Computed values

Compound	System	Theory	Remark	Result
unsupported 8-cation-layer ZrO2 (-101) slab cleaved from the monoclinic P21/c phase	3 × (O → NH) per face per cell, cell area 35 Å²	one-shot HSE06 on r²SCAN+rVV10 orbitals and geometries	not checked against measurements; sensitive to the arrangement of H; the k-mesh can miss a band edge	ionisation potential averaged over the two faces 5.45 eV; EA (average of both surfaces) 0.71 eV; calculated E_gap (counting any surface states) 4.74 eV
free-standing HfO2 slab (parent phase: tetragonal P42/nmc, orientation: (101), cation layers: 6)	top and bottom surfaces each with 2 H2O added per 45 Å², Miller indices of the 3.6 × 3.6 × 5.2 Å cell	r²SCAN+rVV10	not checked against measurements; sensitive to the arrangement of H; the k-mesh can miss a band edge	surface ionization potential on the side where the vacuum level lies higher 6.93 eV; depth of the valence band maximum below the lower of the two surface vacuum levels 6.85 eV; electron affinity Eea of the termination with the higher vacuum energy 2.21 eV; EEA on the low-vacuum-level side of the slab 2.13 eV; calculated E_gap (counting any surface states) 4.72 eV
free-standing Hf0.5Zr0.5O2 slab (parent phase: tetragonal P42/nmc, orientation: (100), cation layers: 10)	indexing cell: 3.6 × 3.6 × 5.2 Å, cation order: alternating Hf/Zr planes, adsorbates: none	r²SCAN+rVV10	not checked against measurements; it may have no barrier to the lower form; only metastable; the k-mesh can miss a band edge	ionisation potential averaged over the two faces 6.16 eV; EA (average of both surfaces) 2.47 eV; calculated E_gap (counting any surface states) 3.69 eV